First-principles data

| crystal | space group | case | method | remark | result | observed |
|---|---|---|---|---|---|---|
| Y3Ru2Au | P4/mmm | (110) surface, 9.6 Å film | r2SCAN+D3(BJ)+SOC | - | D(E) averaged from about 0.2 eV below to about 0.2 eV above E_F 0.738 states/eV per atom | - |
| rhombohedral Co3Ag2Cu2 | R3m | (11-20) surface plane, 3.9 Å thick layer | PBEsol+DMFT | - | maximum long-time d-shell magnetic moment in the paramagnetic phase 1.623 Bohr magnetons; largest instantaneous d-electron local moment 1.839 Bohr magnetons; quasiparticle mass renormalisation 4.537 | - |
| tetragonal V2Te | P4/nmm | N at the Te position (N(Te)), 1/8 substitution | HSE06+D3(BJ) | - | D(E) averaged from about 0.4 eV below to about 0.4 eV above E_F 0.465 states/eV per atom | - |
| trigonal CaScCu2Ga2 | P-3m1 | neutral Ga-on-Sc antisite (Ga(Sc)), 36-atom simulation cell | DFT-PBEsol | - | D(E) averaged from about 0.4 eV below to about 0.4 eV above E_F 0.447 states/eV per atom | - |
| rhombohedral Ta3V2C5 | R-3m | neutral Ta vacancy (Vac(Ta)) (site 1 of 2), 40-atom cell, μ_i = μ_i(pure element) | DFT-PBEsol | - | formation energy E_f 4.51 eV | - |
| PdNi2 | Immm | Pt substituting for Ni, 25% Pt | WC | - | D(E) averaged from about 0.4 eV below to about 0.4 eV above E_F 1.474 states/eV per atom; spin polarization ratio near the Fermi energy -50.77 %; total magnetic moment per cell 3.133 Bohr magnetons; largest on-site spin moment 0.814 Bohr magnetons | - |
| cubic NbRuNiAl | F-43m | (110) surface plane, 6.4 Å thick layer | DFT-r2SCAN | - | D(E) averaged from about 0.2 eV below to about 0.2 eV above E_F 0.624 states/eV per atom | - |
| monoclinic Hf2TiN2 | C2/m | - | DFT-r2SCAN | - | V/N 13.0 Å³ per atom | - |
| trigonal BaLa2Co | P-3m1 | (11-20) surface plane, 10.1 Å thick layer | MACE-MPA-0 (machine-learned potential) | - | surface energy per unit area 0.57 J m⁻² | - |
| monoclinic Sc6Fe3Zn3B2C | C2/m | - | PBEsol+DMFT | - | maximum long-time d-shell magnetic moment in the paramagnetic phase 0.545 Bohr magnetons; largest instantaneous d-electron local moment 1.833 Bohr magnetons; quasiparticle mass renormalisation 1.318 | - |
| tetragonal TaVO5 | P4/nmm | neutral vanadium vacancy (Vac(V)), 28-atom simulation cell | HSEsol | doubtful | calculated widest gap in the density of states around E_F 1.265 eV | - |
| tetragonal Zr2CuAs4 | P-4m2 | neutral Zr-on-Cu antisite (Zr(Cu)), 28-atom cell, μ_i = μ_i(pure element) | r2SCAN+rVV10+SOC | doubtful: it includes the strain energy of another functional's geometry | formation energy E_f 0.51 eV | - |
| ZrSi2 | C2/c | W substituting for Zr, 1 in 10 | DFT (LDA) | - | D(E) averaged from about 0.4 eV below to about 0.4 eV above E_F 0.345 states/eV per atom | - |
| hexagonal FeCo5 | P-62m | (10-10) surface plane, 11.1 Å thick layer | DFT-r2SCAN | doubtful: it includes the strain energy of another functional's geometry | surface energy per unit area 2.34 J m⁻² | - |
| monoclinic GaAlBAs3 | Cm | - | DFT-PBEsol | - | longitudinal wave speed c_L in a polycrystal 5.783 km/s; S-wave velocity of the polycrystalline material 3.395 km/s; elastic Debye temperature θ_D 417.3 K | - |
| dhcp FeH | P63/mmc | (11-20) surface plane, 6.5 Å thick layer | DFT-PBEsol | - | surface energy per unit area 2.39 J m⁻² | - |
| rhombohedral Ca2RuZn3 | R-3m | neutral Ca-on-Ru antisite (Ca(Ru)), 24-atom cell, μ_i = μ_i(pure element) | DFT-PBEsol | - | formation energy E_f 1.75 eV | - |
| orthorhombic Hf2TiVTa4Ge4 | Amm2 | - | DFT-r2SCAN | - | formation energy per atom -0.47 eV atom⁻¹ | - |
| monoclinic InAl2Sb3 | Pm | neutral In-on-Al antisite (In(Al)) (site 1 of 4), 48-atom simulation cell | GW (G0W0@r2SCAN) | - | calculated widest gap in the density of states around E_F 1.449 eV; calculated E_LUMO − E_HOMO 1.449 eV | - |
| orthorhombic ordered Si0.5Ge0.25Sn0.25 | Imm2 | Bi at the Sn position (Bi(Sn)), 1/8 substitution | DFT-PBEsol | - | D(E) averaged from about 0.4 eV below to about 0.4 eV above E_F 0.179 states/eV per atom | - |
| antifluorite Mg2Ge | Fm-3m | Ta substituting for Mg, 1 in 32 | DFT-r2SCAN | - | cell length a 6.357 Å; avg. dopant–NN distance (4 neighbors) 2.672 Å; ΔV_atom/V_atom -0.462 % | - |
| monoclinic Ca4Au5Si3 | Cm | neutral Ca vacancy (V(Ca)) (next to 6 Au, 4 Ca and 6 Si), 36-atom cell, μ_i = μ_i(pure element) | PET-OMAD-S (machine-learned potential) | - | formation energy E_f 2.68 eV | - |
| tetragonal La4Si2Sb | I-42d | Ga at the Si position (Ga(Si)), 1/8 substitution | HISS+SOC | - | D(E) averaged from about 0.4 eV below to about 0.4 eV above E_F 0.562 states/eV per atom | - |
| rhombohedral Ga8NAs7 | R3 | - | DFT-HSE06 | - | calculated E_LUMO − E_HOMO 0.000 eV | - |
| hexagonal TlBr | P63/mmc | Zn at the Tl position (Zn(Tl)), 1/18 substitution | DFT-PBEsol | - | calculated widest gap in the density of states around E_F 1.063 eV; calculated E_LUMO − E_HOMO 0.231 eV | undoped TlBr (Pm-3m): band gap 2.7 eV |
| TiAuZnGa | Pmmm | neutral Au vacancy, 32-atom cell, from the pure elements | DFT (LDA) | doubtful: it includes the strain energy of another functional's geometry | formation energy E_f 2.34 eV | - |
| hexagonal Ta4V3 | P6/mmm | neutral vanadium vacancy (Vac(V)), 28-atom supercell, V-rich conditions | DFT-r2SCAN | - | formation energy E_f 2.96 eV | - |
| tetragonal Ba3SiO5 | I4/mcm | Co at the Si position (Co(Si)), 1/4 substitution | DFT-r2SCAN | - | cell length a 7.293 Å; c 11.37 Å; avg. dopant–NN distance (4 neighbors) 1.784 Å; ΔV_atom/V_atom 0.720 % | - |
| tetragonal Ir5Co4 | I4/mmm | (110) surface plane, 11.0 Å thick layer | optB88-vdW | not the ground state | calculated E_g 0.00 eV | - |
| monoclinic Ti2Sn6S2AsSe13 | Cm | - | r2SCAN+D3(BJ) | - | D(E) averaged from about 0.4 eV below to about 0.4 eV above E_F 0.223 states/eV per atom | - |
| hexagonal Sc2Fe3Al | P63/mmc | (10-10) surface plane, 12.9 Å thick layer | DFT-r2SCAN | doubtful | surface energy per unit area 1.84 J m⁻² | - |
| tetragonal ScNbPd14 | P4/mmm | Pt at the Pd position (Pt(Pd)) (site 2 of 5), 1/28 substitution | DFT-r2SCAN | - | cell length a 5.572 Å; c 7.847 Å; avg. dopant–NN distance (12 neighbors) 2.782 Å; ΔV_atom/V_atom 0.077 % | - |